Simulation summary

Compound & Space group & Case & Functional & Remark & Result \\
\hline
Ta2Si & I4/mcm & free-standing 0.64 nm diameter [001] nanowire, 10 atoms per repeat, as Ta6Si4, 300 K, current along the wire & RPBE on rescaled r2SCAN geometries & not checked against measurements; functionals differ widely on its moments; gapped, so only thermal carriers conduct and the value is very unsure & ballistic conductance 0.0672 G₀; ballistic Landauer conductance per cross-sectional area G/A 0.0161 ×10¹⁵ S/m²; per-area ballistic conductance ratio (G/A)/(G/A)_bulk 0.0325; relative conductivity σ/σ$_{bulk}$ (constant-τ approximation, same τ for both) 0.0095 \\
amorphous In-Ga oxide (In:Ga = 2:1) & - & O atom (bonded to 4 In at 2.13 to 2.24 Å), defect-free, quenched sample 7 & LAK on r2SCAN geometries & such values missed their lab check; a learned potential made the glass & electric quadrupole coupling constant C_Q of the O-17 nucleus -0.94 MHz \\
H/4H-SiC(0001) at a coverage of one H on every surface Si site & - & etch step (*C)3Si• + HF(g) → (*C)3SiF + H(g) (the dangling bond taking F from HF), periodic slab with a lateral area of 0.98 nm² & transition-state theory on rev-vdW-DF2//r2SCAN+rVV10 & r2SCAN+rVV10 missed its lab check on barriers; a lower path may exist; on the hexagonally stacked one of this polytype's two terraces; semilocal DFT tends to lower or remove radicals' barriers & log10 of the reaction rate per free site in s⁻¹ from the gas phase at 1 Torr and 25 °C -6.3; log10 of the reaction rate per free site in s⁻¹ from the gas phase at 1 Torr and 250 °C -2.1; log10 of the reaction rate per free site in s⁻¹ from the gas phase at 1 Torr and 600 °C 0.3; log₁₀ of the surface reaction rate constant k (s⁻¹) from the adsorbed state at 25 °C -0.8; log₁₀ of the surface reaction rate constant k (s⁻¹) from the adsorbed state at 250 °C 4.7 \\
bare anatase TiO2(101) & - & ordered monolayer of the phosphonic acid C7H9O3P (R-PO(OH)2 → RPO3H* + H*, R = benzyl, H* on a surface anion), 5.17 molecules per nm², 2 per cell & rev-vdW-DF2 & protons moved, so the layer isn't quite the equation's product & average number of bonds anchoring the adsorbate to the surface 1 per molecule; avg. bond length, adsorbate O to substrate Ti 2.04 Å \\
a-SiO$_2$ between two TiN(001) contacts (1.7 extra O/nm²) & - & Ti atom (bonded to 4 N at 2.08 to 2.12 Å; 2.1 Å from the defect's centre; 2.1 Å into the electrode from the electrode's other outer plane) at an N vacancy (4.2 Å into the electrode from the electrode's outer plane) in a stack & PBEsol ΔSCF on r2SCAN geometries & atoms' shifts narrowly missed their lab check; one small model of the interface & Ti 2p CLS vs. the same atom with the defect absent -0.43 eV; initial-state component of the Ti 2p CLS vs. the same atom in the defect-free cell -0.40 eV; contribution of final-state screening to the titanium 2p XPS shift compared with the same atom without the defect -0.03 eV \\
amorphous gallium-zinc oxide (2:1 Ga:Zn) & - & O atom (bonded to 2 Ga and 1 Zn; 3.34 Å from the defect) at an O vacancy (charge +2; the missing O was bonded to 3 Ga and 1 Zn; nearest metals Ga at 2.4 Å, Ga at 2.4 Å, Ga at 2.5 Å, Zn at 2.7 Å and Zn at 3.0 Å) & HSE06 on r2SCAN geometries & such values missed their lab check; a learned potential made the glass; includes a lasting rearrangement of the glass & electric quadrupole coupling constant C_Q of the O-17 nucleus 5.38 MHz \\
zirconium diboride & P6/mmm & vacancy-assisted Si migration, Zr-site substitutional–vacancy pair, vacancy also on the Zr site & PBEsol on r2SCAN geometries & not checked against measurements; activation energies built on it missed their lab check & migration barrier within the (001) plane 4.57 eV; upper limit on the migration energy for diffusion in all three dimensions 8.48 eV; E$_{saddle}$,max (solute hops) − E$_{min}$ (solute–vacancy pair) 4.57 eV \\
gas-phase reaction Ta(CH$_3$O)$_4$(NH$_2$) + NH$_3$ → Ta(CH$_3$O)$_3$(NH$_2$)$_2$ + CH$_3$OH & - & - & ωB97X-D3(BJ) & - & internuclear separation of the reacting Ta–O bond in the first reactant 1.92 Å; Mayer bond order in reactant 1 of the Ta–O bond involved in the reaction 1.04; q$_{Hirshfeld}$(Ta) in the first reactant 0.83 e; d(H–N) of the reacting bond in the second reactant 1.01 Å; Mayer bond order (MBO) of the reactive H–N bond in the second reactant 1.00 \\
PtAl2 & Fm-3m & fluorite-type structure, in tension along [221], other stresses relaxed & DFT-PBEsol & - & true stress in tension at 1% strain 1.26 GPa; true stress in tension at 2.5% strain 3.07 GPa; true stress in tension at 5% strain 6.20 GPa; true stress in tension at 7.5% strain 8.96 GPa; true stress in tension at 10% strain 10.8 GPa \\
theta-aluminum oxide & - & F$_{\mathrm{O}}$–F$_{\mathrm{O}}$, charge +1, spin 1/2, on the O site with 3 Al at a mean 1.83 Å and the O site with 3 Al at a mean 1.79 Å, about C1 symmetry, nucleus: F with 3 Al at 1.84 to 1.98 Å, part of the defect, 1.9 Å from the atom with the most spin & PBEsol on HSE06 geometries & this charge is never the stable one & net unpaired spin inside the atomic Voronoi polyhedron 0.105 electrons \\
Al$_2$O$_3$ layer on the (0001) surface of GaN & - & N atom (bonded to 3 Ga at 1.83 to 1.85 Å; 2.2 Å from the defect's centre; 1.3 Å into the GaN from the interface at the Ga face (0001) of GaN) at a Ga vacancy (charge -3; 3.4 Å into the GaN from the interface at the Ga face (0001) of GaN) in a stack & PBEsol ΔSCF on HSE06 geometries & atoms' shifts narrowly missed their lab check; one small model of the interface; the glass has partly ordered; includes a wider rearrangement of the stack & N 1s CLS vs. the same atom with the defect absent -2.14 eV; initial-state component of the N 1s CLS vs. the same atom in the defect-free cell -2.26 eV; contribution of final-state screening to the nitrogen 1s XPS shift compared with the same atom without the defect 0.12 eV \\
gaseous Mo(OH) & - & name: hydroxomolybdenum & binary-encounter-Bethe (BEB) theory on G0W0 levels//ωB97X-D3(BJ) & not checked against measurements & total electron-impact ionization cross section at 50 eV 8.77 Å²; total electron-impact ionization cross section at 70 eV 9.03 Å²; total electron-impact ionization cross section at 100 eV 8.72 Å²; total electron-impact ionization cross section at 200 eV 6.95 Å²; total electron-impact ionization cross section at 500 eV 4.12 Å²; total electron-impact ionization cross section at 1000 eV 2.51 Å² \\
amorphous In2O3 & - & O atom (bonded to 4 In; 2.94 Å from the defect) at an O vacancy holding one H (charge +1; as H on metal; the missing O was bonded to 4 In; nearest metals In at 1.9 Å, In at 2.2 Å, In at 2.2 Å, In at 2.7 Å and In at 3.4 Å) & LAK on r2SCAN geometries & such values missed their lab check; a learned potential made the glass & electric quadrupole coupling constant C_Q of the O-17 nucleus -1.12 MHz \\
amorphous oxide with a metal composition of In:Ga:Zn = 1:2:1 & - & O atom (bonded to 2 In and 1 Ga; 3.80 Å from the defect) at an O vacancy with one H 3.9 Å away (charge -1; as H on metal; the missing O was bonded to 1 In, 2 Ga and 1 Zn; the metals nearest to the vacant site are Ga at 1.8 Å, In at 2.0 Å, In at 2.2 Å, Zn at 2.5 Å and In at 3.2 Å) & DFT (r2SCAN) & such values missed their lab check; a learned potential made the glass; the structure isn't a minimum in HSE06; metals trap two of the electrons, and in HSE06 such forms are almost never as stable as charge +1 & electric quadrupole coupling constant C_Q of the O-17 nucleus 4.22 MHz; η (EFG) 0.85 \\
ferromagnetic Ni(111) with one Ni atom at a depth of 2.0 Å replaced by Sc & - & - & rev-vdW-DF2 & - & height of Sc relative to the top atomic plane of the clean surface -1.87 Å; distance of Sc from the ideal lattice position 0.13 Å; distance between Sc and the closest Ni atom 2.50 Å; QTAIM charge of Sc 1.33 e; change in the total magnetic moment of the slab -3.2 μ_B; largest shift in a host atom's position 0.19 Å \\
fluorine interstitial (F_i) in a-In-Ga-Zn-O with In:Ga:Zn = 3:2:1 & - & site where it relaxes to a fluoride ion in charge state -1, F coordinated to two In atoms at 2.16 and 2.26 Å, E$_F$ at the CBM, relative to ½F$_2$ & HISS & a learned potential made the glass; not checked against measurements; one site in one model & formation energy of the defect in the -1 charge state -3.98 eV \\
wurtzite GaN with Li on 16.7% of the cation sites and Ta on 16.7% of the cation sites & - & stress-free, one quasi-random Ga32Li8Ta8N48 cell & hybrid DFT (HSE06) & not checked against measurements & longitudinal wave velocity along the c axis at constant electric displacement 5.31 km s⁻¹ \\
amorphous HfO$_2$ film on amorphous InGa$_3$Zn$_2$O$_8$ & - & O atom (bonded to 1 Ga at 2.00 Å and 3 Hf at 2.10 to 2.31 Å; 2.4 Å from the defect's centre; 1.5 Å into the amorphous HfO2 from the interface) at an O vacancy (charge 0; 2.0 Å into the amorphous HfO2 from the interface) in a stack & HSE06 ΔSCF & atoms' shifts narrowly missed their lab check; one small model of the interface; this charge may be bound only by the small cell & O 1s core-electron binding energy shift (ΔCEBE), zeroed at the interior average of the amorphous HfO$_2$ film without the defect 0.84 eV \\
Ga at the Cu(111)/TaN(0001) coincidence interface with N-terminated WC-type TaN & - & Γ = 1/0.66 atoms/nm², 4:3 interface supercell, twisted by 30°, TaN lattice strained -0.6% and -0.6% & DFT (r2SCAN) & not checked against measurements; an idealized interface, with no sites tried inside the TaN; the fracture surfaces are metastable & free-surface segregation energy in copper, solute on the Cu fracture surface, referenced to a bulk substitutional site (negative if bound) -0.48 eV \\
gas-phase dissociative ionization e⁻ + SiMe3(NEtMe) → SiMe2(NEtMe) + CH3⁺ + 2 e⁻ & - & - & CCSD(T)//ωB97X-D3(BJ) & not checked against measurements & thermochemical onset at 0 K 13.66 eV \\
In$_2$SSe$_2$ monolayer, α-In$_2$Se$_3$ structure, sulfur-indium-selenium-indium-selenium from the bottom & - & polar form: fourfold metal down, structure: reversed, fourfold metal up, lattice of the polar form & r2SCAN+rVV10 & not checked against measurements & E − E$_{polar}$ 6.80 meV per 5-atom cell; electrostatic potential offset of the upper vacuum from the lower vacuum 1.571 V \\
silicon dangling bond with two Si neighbors and one O neighbor, near the interface between Si(001) and HfO$_2$ & - & 0.4 Å into the Si from interface 1, the upper (001) face of Si against HfO2, total charge 0, reaction: Si-H + H2O → Si-OH + H2 & HSE06 + transition-state theory with a kT/h prefactor & one path at one site in one model; not checked against measurements & log10 of the backward rate constant in s⁻¹, including ZPE correction, at 125 °C -13.4; log10 of the backward rate constant in s⁻¹, including ZPE correction, at 400 °C -2.4 \\
aqueous conversion of [Hg(NO3)2(H2O)4] (distorted octahedral, singlet, ligand bound by 2 O) to [Hg(NO3)2(H2O)3] (octahedral, singlet, ligand bound by 3 O) & - & balanced by liquid water; ligand, in any protonation state: nitrate & r2SCAN-D4/SMD//B3LYP-D4 with no outer waters & not checked against measurements & change in standard Gibbs free energy at 25 °C -4.3 kJ mol⁻¹ \\
germanium & Fd$\bar{3}$m & ordered alloy with Be substituting for 1 of 16 Ge atoms, R3m Ge$_{15}$Be cell, zero net charge, [111] tensile loading, transverse and shear stresses relaxed & DFT (r2SCAN) & - & elastic strain energy per atom under a tensile strain of 15% 156.7 meV/atom; elastic strain energy per atom under a tensile strain of 17.5% 205.1 meV/atom; elastic strain energy per atom under a tensile strain of 20% 256.3 meV/atom; elastic strain energy per atom under a tensile strain of 21.1% 279.2 meV/atom; elastic strain energy per atom under a tensile strain of 22.5% 308.3 meV/atom; elastic strain energy per atom under a tensile strain of 25% 339.3 meV/atom \\